HSE run on wurtzite AlN (P63mc), Au on Al's site, net spin 2 μB at charge +2 and 3 μB at charge +1 (remark: such values missed their lab check) finished: emission FWHM at 0 K for electron capture in charge state +2 = 0.47 eV
HSE06 + one-dimensional multiphonon theory run on alpha-gallium nitride, pair made of a sulfur-on-nitrogen substitution and hydrogen in an interstitial position, net spin 0 μB at charge +2 and 1 μB at charge +1 (remark: one charge is never the lowest (negative U); the pair isn't bound at some charges; from an extrapolated curve; near or past the s-wave limit, so it only shows fast capture; such values missed their lab check badly, and real capture can be far faster) finished: direct multiphonon electron capture cross-section at 300 K, charge state +2 = 7.9e-14 cm², direct multiphonon electron capture cross-section at 450 K, charge state +2 = 1.3e-13 cm², direct multiphonon electron capture coefficient at 300 K for the defect in charge state +2 = 2.1e-06 cm³/s, activation energy of the electron capture cross-section near 300 K, charge state +2 = 0.04 eV
DD-PBE0 on HSE06 geometries run on alpha-alumina, pair made of a magnesium-on-aluminum substitution and a zirconium-on-aluminum substitution, charge -1, spin 1/2, about C1 symmetry, nucleus: Al with 6 O at 1.78 to 2.00 Å, 3.62 Å from the atom with the most spin finished: e²qQ/h of ²⁷Al = -6.66 MHz, Voronoi spin population of the atom = 0.004 electrons
LAK on r2SCAN geometries run on amorphous oxide with a metal composition of In:Ga:Zn = 2:3:1, O atom (bonded to 2 Ga and 1 Zn; 3.11 Å from the defect) at interstitial H (charge +1; as a hydroxyl; nearest metals Ga at 2.4 Å, In at 2.5 Å, Ga at 2.5 Å, Ga at 2.8 Å and Ga at 3.0 Å) (remark: such values missed their lab check; a learned potential made the glass; includes a lasting rearrangement of the glass) finished: ¹⁷O NMR quadrupolar coupling parameter C_Q = 3.59 MHz
r²SCAN run on monoclinic gallium oxide, iron-on-gallium substitution, octahedral Ga site, charge +1, 2 unpaired electrons finished: nearest-neighbor Fe–O distance = 1.85 Å, Fe–O stretching force constant for the nearest O atom = 7.7 eV/Å², Fe–O distance (2nd to 3rd nearest O atoms) = 1.88 Å, Fe–O stretching force constant for the 2nd to 3rd nearest O atoms = 7.8 eV/Å², distance between Fe and its 4th closest O neighbour = 1.90 Å, bond-stretching force constant k between Fe and its 4th closest O atom = 5.6 eV/Å²
LAK run on Mg_Hf in an MIM capacitor (monoclinic HfO2(010) dielectric, Mo(110) electrodes, 5.6 extra O/nm²), 10.6 Å from the electrode's outer plane at interface 2, in the monoclinic HfO2, at a site bonded to 7 O, 9.4×10¹³ per cm² (remark: one site in one model; includes a wider rearrangement of the stack; a lone defect's would differ; not checked against measurements) finished: formation energy at the electrode Fermi energy with respect to hexagonal close-packed Mg and Hf = 2.23 eV
optB88-vdW//rev-vdW-DF2 run on the reaction C2* → 2 C* on Al-terminated Ni2Al3(10-11) (remark: the same calculation in rev-vdW-DF2 missed its lab check; the saddle has no imaginary mode on a rigid slab; a much lower path may exist) finished: activation energy (E_a) relative to the adsorbed reactant state = 2.00 eV
r²SCAN run on cubic yttrium oxide, vacancy-mediated lanthanum diffusion on the yttrium sublattice, path: the lowest for long-range travel, charge -3 (remark: a rival form or path lies close; not checked against measurements) finished: lowest principal component of the activation elastic dipole tensor, transition state minus the orientation average of the ground state (positive if the crystal expands) = -12.0 eV, intermediate principal value of the saddle-point elastic dipole tensor relative to the orientation-averaged ground state (positive = expansive) = -1.5 eV, largest principal value of the saddle-point elastic dipole tensor relative to the orientationally averaged ground-state dipole tensor (positive for lattice expansion) = 11.4 eV